Computed values

crystal	space group	case	functional	remark	result
amorphous oxide of In and Ga in the atomic ratio 1:2	-	O atom (bonded to 1 In and 2 Ga; 2.62 Å from the defect) at an O vacancy (charge 0; the missing O was bonded to 3 Ga; nearest metals Ga at 1.5 Å, Ga at 1.5 Å, Ga at 2.4 Å, Ga at 3.0 Å and Ga at 3.0 Å)	DFT (r2SCAN)	such values missed their lab check; a learned potential made the glass	¹⁷O quadrupole coupling constant (C_Q) 4.58 MHz; EFG asymmetry parameter η 0.07
O at the Σ19 (116)[1-10] symmetric tilt grain boundary in bcc W	-	1 solute atom per 0.62 nm²	DFT-PBEsol	only its sign in r2SCAN was checked against measurements	Δ(2γ_int) per solute atom in the Rice-Wang model, solute at its most stable site on either fracture surface (negative = embrittling) -1.69 eV
reactant complex of the gas-phase ligand exchange Ni(acac)2 + AlI3 → Ni(acac)I + Al(acac)I2	-	triplet; acac: acetylacetonate	PW6B95-D3(BJ)//ωB97X-D3(BJ)	not checked against measurements; a ground state's spin is unsure	H(298 K) − ΣH(free reactants, 298 K) -122.4 kJ/mol
non-crystalline SiO2 bearing 4.1 surface OH groups per nm²	-	reaction O-H* + O-Sn(OH)3* → (O)2Sn(OH)2* + H2O (condensation; following O-H* + SnCl4 → O-SnCl3* + HCl and then O-SnCl3* + H2O → O-SnCl2(OH)* + HCl and then O-SnCl2(OH)* + H2O → O-SnCl(OH)2* + HCl and then O-SnCl(OH)2* + H2O → O-Sn(OH)3* + HCl; the grafted Sn is bonded to one O and one OH of the surface), lateral cell size 1.45 nm²	transition-state theory on rev-vdW-DF2//r2SCAN+rVV10	not checked against measurements; one patch of a glass that a learned potential made; the products lie above the transition state	lg(k/s⁻¹) for passage through the transition state at 100 °C 10.1; lg(k/s⁻¹) for passage through the transition state at 200 °C 10.6; lg(k/s⁻¹) for passage through the transition state at 300 °C 10.9; lg(k/s⁻¹) for passage through the transition state at 400 °C 11.1
C diffusion along the (11-23)[1-100] symmetric tilt grain boundary in hcp Ru	-	-	DFT (r2SCAN)	this method missed its lab check	excess energy of C on a substitutional site over the most favorable C configuration there 1.44 eV; relative energy of interstitial C, referenced to the most stable C state there 0.00 eV
CoSi2	Fm-3m	cleavage fracture on (210) planes, fluorite structure, cleaved between atomic planes 0.59 Å apart, one face Co-terminated and the other Si-terminated	DFT (r2SCAN)	r2SCAN probably overstates the clean faces' magnetism	traction at a rigid opening displacement of 1.05 Å 23.7 GPa; traction at a rigid opening displacement of 1.4 Å 17.0 GPa; traction at a rigid opening displacement of 1.9 Å 9.41 GPa; traction at a rigid opening displacement of 2.6 Å 4.09 GPa; traction at a rigid opening displacement of 3.6 Å 1.21 GPa
W-site Zr in amorphous WSi2	-	site-averaged	DFT (r2SCAN)	not checked against measurements; a learned potential made the glass	E_sub (vs. bulk Zr and bulk W) -0.43 eV
baddeleyite-type HfO2	-	complex of an O vacancy and interstitial H, at the O site with 4 Hf neighbors (average distance 2.20 Å), spin moment 0 μB in the -1 charge state and 1 μB in the -2 charge state	hybrid DFT (HSE06)	-	total mass-weighted distortion ΔQ (-1/-2) 2.19 amu^½ Å; largest shift in atomic position between the relaxed -1 and -2 charge states 0.10 Å